Calculated properties

At the LDA level, LiCoCl3 (space group Cmc21, orthorhombic) (antiferromagnetic order between adjacent (001) planes) shows a magnetic moment of 0.00 μB per atom.
According to PBEsol, Na3CrH6 (space group C2/m) (-1.5% biaxial strain in the (001) plane) has a magnetic moment of 0.30 μB per atom.
At the HSE06 level, NdPd2Sn2 (space group I4/mmm, tetragonal) (uniaxially strained by -1% along [100]) shows a magnetic moment of 0.63 μB per atom.
At the optB88-vdW level, BaFe2SnO6 (space group P4/mmm) shows a magnetic moment of 0.67 μB per atom.
According to BEEF-vdW, FeZn2 (space group I4/mmm, tetragonal) (parallel spins) has a magnetic moment of 0.80 μB per atom.
According to PBEsol+SOC, FePtNi2 (space group P4/mmm, tetragonal) has a magnetic moment of 1.15 μB per atom.
According to HSE12s, Mn2HfTeO8 (space group Cmmm, orthorhombic) has a magnetic moment of 0.58 μB per atom.
According to PBEsol, orthorhombic perovskite NGO (+1% (001) biaxial strain) has a magnetic moment of 0.60 μB per atom.
At the HSE06 level, CdTiVO4 (space group Cm, monoclinic) shows a magnetic moment of 0.43 μB per atom.
According to PBEsol, Na3Li3Zn2NiO6 (space group P31m, trigonal) has a magnetic moment of 0.13 μB per atom.
According to WC, ordered Fe3Sn0.5Si0.5 (space group R-3m, rhombohedral) has a magnetic moment of 1.32 μB per atom.
According to mBEEF, Ca2Co3As4 (space group P4mm, tetragonal) has a magnetic moment of 0.11 μB per atom.